Calculated properties

When a Zn–vacancy defect pair (Zn_{Ga}–V_{N}) in wurtzite gallium(III) nitride (P6₃mc, #186) (overall spin moment 0 μB when the defect charge is +2, 1 μB when it is +1) is calculated with HSE06 + one-dimensional multiphonon theory (remark: one charge is never the lowest (negative U); from an extrapolated curve; other routes probably dominate; such values missed their lab check badly, and real capture can be far faster), the direct MPE electron capture cross section at room temperature (initial charge +2) is 2.6e-17 cm², the direct MPE electron capture cross section at 150 K (initial charge +2) is 2e-18 cm², the direct MPE electron capture cross section at 450 K (initial charge +2) is 1.9e-16 cm², the Cn (300 K, direct multiphonon capture, defect charge q = +2 before capture) is 6.7e-10 cm³/s and the apparent activation energy for thermally activated electron capture, from σn(T) near 300 K, capture at charge +2 is 0.12 eV.
When N incorporated on the O sublattice (N_{O}) in cubic indium(III) oxide (overall spin moment 1 μB when the defect charge is +2, 0 μB when it is +1) is calculated with DD-r²SCAN + one-dimensional multiphonon theory with HSE06 coupling (remark: one charge is never the lowest (negative U); the host also self-traps holes; the repulsion is overstated; depends on where the coupling is taken; such values missed their lab check badly, and real capture can be far faster), the hole capture cross section by direct multiphonon emission at room temperature for the defect in charge state +1 is 1.6e-22 cm².
When Ti on Hf's site next to a vacancy of O in monoclinic HfO2 (P21/c) (on the O site with 4 Hf neighbours at a mean 2.20 Å, net spin 1 μB at charge -1 and 2 μB at charge -2) is calculated with HISS + one-dimensional multiphonon theory with HSE06 coupling (remark: such values missed their lab check badly, and real capture can be far faster), the direct MPE electron capture cross section at room temperature (initial charge -1) is 3.7e-17 cm².
We ran HSE06 + one-dimensional multiphonon theory on the Ta interstitial (Taᵢ) in β-silicon nitride (P6₃/m, #176) (overall spin moment 2 μB when the defect charge is +1, 1 μB when it is 0) (remark: other routes probably dominate; such values missed their lab check badly, and real capture can be far faster) and found that its direct MPE electron capture cross section at room temperature (initial charge +1) is 1.3e-23 cm², its direct MPE electron capture cross section at 150 K (initial charge +1) is 1.6e-23 cm², its direct MPE electron capture cross section at 450 K (initial charge +1) is 1.9e-23 cm², its Cn (300 K, direct multiphonon capture, defect charge q = +1 before capture) is 1.8e-16 cm³/s and its apparent activation energy for thermally activated electron capture, from σn(T) near 300 K, capture at charge +1 is 0.01 eV.
When the complex formed by vanadium incorporated on the Si sublattice and the H interstitial in 4H-silicon carbide (P6₃mc, #186) (at the k site of Si, total magnetic moment 1 μ_B for q = -1 and 2 μ_B for q = -2) is calculated with HISS + one-dimensional multiphonon theory with HSE06 coupling (remark: such values missed their lab check badly, and real capture can be far faster), the direct MPE electron capture cross section at room temperature (initial charge -1) is 2e-19 cm².